compound & symmetry & system & theory & remark & result \\
\hline
Cu (copper) & Fm-3m, No. 225 & brittle cleavage along a (100) sheet of Ti solutes occupying Cu lattice sites, Ti coverage 3.92 atoms nm⁻² or 1 per 4 primitive 1×1 cells, no net cell charge, cleavage through a 1.79 Å interlayer gap & r²SCAN+rVV10 on r²SCAN geometries & the same calculation in r2SCAN missed its lab check & relaxed ΔW_sep per Ti atom (bulk-to-surface E_seg, negative if embrittling) 0.02 eV; relative shift of the relaxed separation work from the pure-crystal value 0.3 % \\
gallium zinc oxide (amorphous, 1 Ga per 1 Zn) & - & O atom (bonded to 1 Ga and 3 Zn; 3.20 Å from the defect) at an O vacancy holding one H (charge -1; as H on metal; the missing O was bonded to 2 Ga and 1 Zn; nearest metals Ga at 1.9 Å, Zn at 2.1 Å, Ga at 2.6 Å, Zn at 3.0 Å and Zn at 3.1 Å) & LAK on r²SCAN geometries & such values missed their lab check; a learned potential made the glass; metals trap two of the electrons & ¹⁷O NMR quadrupolar coupling parameter C_Q -2.09 MHz \\
GaN (gallium nitride) & - & substitutional silicon on the gallium site next to substitutional iron on the gallium site (SiGa–FeGa), charge +1, spin 5/2, about C1 symmetry, nucleus: Ga with 4 N at 1.95 Å, 3.2 Å from the atom with the most spin & r²SCAN on HSE06 geometries & the isotropic part lacks core polarization; in a test radical the isotropic part was over 25% off the all-electron value & gallium-69 contact hyperfine constant 7.71 MHz; axial hyperfine coupling constant b of ⁶⁹Ga (with A∥ = a + 2b) 1.11 MHz \\
InGaZnO4 glass & - & reaction Zn-O + HBr → Zn-Br + H-O of one molecule with one Zn-O bond, local environment of one typical 1.98 Å bond: 4 O around the attacked Zn, 3 Zn and 1 In around the departing O, with angles of 86°, 109° and 114° to the bond at the latter & rev-vdW-DF2 on r²SCAN+rVV10 geometries & the same calculation in r2SCAN+rVV10 missed its lab check on reaction energies; a learned potential made the glass; other bonds change too; the search is unsure in glasses with a metal; the molecule falls apart with no barrier; the attacked bond doesn't fully break; includes a lasting rearrangement of the glass & ΔEr with respect to the isolated gas molecule and the empty glass host (exothermic if < 0) 1.46 eV \\
otherwise H-covered 3C-SiC(001)-2×1 & - & reaction SiH3* → SiH2* + H* (decomposition of an adsorbed fragment; the group's H moves to a surface Si atom that is bonded to its site) at the two atoms of one dimer (Si-SiH3 and bare Si), 1.52 nm² cell & r²SCAN+rVV10 & - & ZPE correction to the barrier -0.11 eV; ZPE correction to the reaction energy -0.03 eV \\
indium gallium oxide (amorphous, 1 In per 5 Ga) & - & Ga atom (bonded to 4 O at 1.80 to 1.88 Å), sample 6, generated by quenching, no defect introduced & r²SCAN with semicore states & such values missed their lab check; a learned potential made the glass & NQCC C_Q for Ga-71 -17.0 MHz \\
clean Co(0001) surface & - & N atom (bonded to 3 C; one of 2 alike) of intact adsorbed 1,3-dimethylimidazol-2-ylidene, θ = 1.19 nm⁻² & r²SCAN ΔSCF on r²SCAN+rVV10 geometries & not checked against measurements; the hole is probably overscreened in this small cell & core-level N 1s binding-energy shift (relative to N bonded to 3 C in gaseous IMe, after adding the adsorbate-free surface's work function) -0.15 eV; final-state (screening) part of the N 1s shift (relative to N bonded to 3 C in gaseous IMe, after adding the adsorbate-free surface's work function) -2.38 eV \\
H_i near the SiO2/4H-SiC(0001) and (000-1) interfaces (structure model 3) & - & 2.3 Å into the 4H-SiC from interface 2, the C face, (000-1), of 4H-SiC against SiO2, bonded to 1 C at charge +1, bonded to 3 Si at charge -1 & TASK & one site in one model; its depth differs with its charge; the same calculation in HSE06 missed its lab check & (+1/-1) charge transition level above the VBM of 4H-SiC 1.84 eV \\
a shorted capacitor of polar (Pca21) Hf0.5Zr0.5O2 (001) between Ti-ended TiN(111) electrodes & - & 8 cation planes thick, ordered alloy, rock-salt TiN strained to fit the film, abrupt single-domain model, polarization counted from cubic fluorite, with W in place of the metal of the electrode's first plane at its top interface & LDA on r²SCAN+rVV10 geometries & not checked against measurements; such voltages were far off in lab checks, mostly with the wrong sign & internal bias voltage at zero displacement field (top minus bottom electron barrier height) 0.69 V \\
gas-phase protolysis MoH2(EtCp)2 + HI → MoH(EtCp)2I + H2 & - & - & ωB97X-D3(BJ) & - & molar activation entropy from infinitely separated reactants along the singlet reaction path at 1 bar and 298 K -144.7 J/(mol K); change in zero-point energy on going from the free reactants to the singlet transition state 5.6 kJ/mol \\
Ge (germanium) & - & chromium at an interstitial site (Cr_i), at the measured lattice, charge +1, spin 5/2, about Td symmetry, nucleus: Ge with 4 Ge at 2.43 to 2.44 Å, 5.01 Å from the atom with the most spin, mean of 4 alike & DD-PBE0 on HSE06 geometries & - & Voronoi atomic spin population ρ 0.008 electrons \\
initially bare Au(100), after adsorbing 0.7 H per nm² & - & 1.34 nm² cell & r²SCAN+rVV10 & - & mean Bader charge of added H bonded to 2 Au -0.06 e; mean H-Au bond distance for added H coordinated to 2 Au 1.762 Å \\
IrAl & Pm-3m, No. 221 & substitutional zinc on the iridium site (ZnIr) & optB86b-vdW on r²SCAN geometries & not checked against measurements & solution energy of Zn relative to bulk Zn and bulk Ir 1.91 eV \\
amorphous In-Zn oxide (In:Zn = 1:5) & - & O atom (bonded to 2 In and 2 Zn; 2.87 Å from the defect) at an O vacancy holding one H (charge -1; as H on metal; the missing O was bonded to 2 In and 2 Zn; nearest metals Zn at 1.8 Å, In at 2.3 Å, In at 2.4 Å, Zn at 2.7 Å and Zn at 3.6 Å) & r²SCAN & not checked against measurements; a learned potential made the glass; it may ionize in a larger cell; metals trap two of the electrons, and in HSE06 such forms are almost never as stable as charge +1; without the cell's charged background, about 0.2 eV higher per unit of positive charge; with the core hole its sign may differ & O 1s XPS binding energy shift (initial-state approximation) referenced to the mean of all O sites in the defect-free film 0.49 eV; O 1s binding energy shift in the initial-state approximation, relative to the same atom without the defect -0.17 eV \\
substitutional Ti on an In site with added H near the amorphous HfO2/amorphous In2O3 interface & - & z = 3.0 Å into amorphous In2O3, with z = 0 at interface 1 & HSE & one site in one model; its depth differs with its charge; not checked against measurements & hydrogen binding energy with respect to interstitial H 4.9 Å into amorphous In2O3 (positive = bound), Fermi level at the valence-band maximum of amorphous In2O3 -0.42 eV; Eb(H) referenced to H interstitial 4.9 Å inside a-In2O3, bound > 0, EF = midgap of a-In2O3 -0.42 eV \\
hafnon (hafnium silicate) & - & hydrogen at an interstitial site next to substitutional yttrium on the hafnium site (H_i–Y_Hf), charge -1, spin 1/2, about C1 symmetry, nucleus: Si with 4 O at 1.62 to 1.65 Å, 1.87 Å from the atom with the most spin & PBEsol on HSE06 geometries & this charge is never the stable one & Voronoi atomic spin population ρ 0.006 electrons \\